At the r2SCAN meta-GGA level, tetragonal Th₂Tl [I4/mcm, No. 140] shows a shear modulus of 28 GPa and a Young's modulus of 74 GPa. According to r2SCAN+U+rVV10, Mg3Cr8SbF48 [P-1] (remark: the magnetic order is undecided) has a net magnetic moment of 0.18 μB/atom. At the r2SCAN meta-GGA level, Ag at an interstitial site in monoclinic O₂Si [C2/m, No. 12] shows a binding energy of one added Ag atom of -2.63 eV, a volume that one added Ag atom takes up of -7.3 Å³ and a change of the cell's net moment with one Ag atom added of 1 μB. At the r2SCAN meta-GGA level, orthorhombic CFe₂GdGe [Cmcm, No. 63] shows a largest atomic moment of 6.97 μB, a magnetisation of 0.00 T, a size of the spin polarisation at Fermi level of 0.00 % and a lead of parallel spins over the best other order of -125 meV per magnetic atom. At the DD-RSH-CAM level, rhombohedral CaF₆Sn [R3̄, No. 148] shows a theoretical band gap by DD-RSH-CAM of 12.72 eV. At the r2SCAN meta-GGA level, arsenic dissolved at low concentration in orthorhombic HfMo₆Ta₅ [Immm, No. 71] shows a heat of solution of As of -0.84 eV, a heat of solution of As at saturation of 2.17 eV and a change of volume by one atom of As of 0.3 Å³. According to HSE06 hybrid DFT, Si2(CN2)N2 [Aea2] has a theoretical band gap of 5.78 eV. At the r2SCAN+U level, orthorhombic CuF₆Sr₂ [Cmce, No. 64] (remark: the magnetic order is undecided) shows a largest atomic moment of 0.79 μB, a magnetisation of 0.09 T and a lead of parallel spins over the best other order of 0.0 meV per magnetic atom. At the HSE06, as a correction to r2SCAN+rVV10 level, the (0001) trigonal AlGeTe₃ surface [P3̄1m, No. 162] shows an ionisation energy by HSE06 of 5.70 eV and an electron affinity by HSE06 of 4.04 eV. According to r2SCAN+U, Ni16ZrSi15O48 [P1] has a bulk modulus of 115 GPa. At the r2SCAN+rVV10 level, trigonal In₂Mg₂Se₅ [P3̄m1, No. 164] shows a shear modulus of 18 GPa and a Young's modulus of 46 GPa. According to r2SCAN meta-GGA, the (611) surface of La3As4 [I-43d] (remark: perhaps lowered by a distortion) has a surface energy of 0.49 J/m2. At the r2SCAN meta-GGA level, tetragonal BeCd₄Se₅ [I4̄, No. 82] shows a shear modulus of 20 GPa and a Young's modulus of 54 GPa. According to r2SCAN, quasi-harmonic to first order, tetragonal B₂La₃N₃Ni₂ [I4/mmm, No. 139] has a mean linear thermal expansion at 300 K by r2SCAN of 10.0 10⁻⁶/K, a mean linear thermal expansion from 300 to 1000 K by r2SCAN of 11.1 10⁻⁶/K, a mean Grüneisen parameter at 300 K by r2SCAN of 1.81 and a thermal pressure coefficient at 300 K by r2SCAN of 4.43 MPa/K. At the r2SCAN meta-GGA level, rhombohedral C₂UZr [R3̄m, No. 166] (without spin polarization) shows a volume of 14.1 Å³/atom. According to r2SCAN meta-GGA, triclinic B₇Ga₂₄N₃₂Sc [P1, No. 1] (without spin polarization) has a formation energy of -0.65 eV/atom.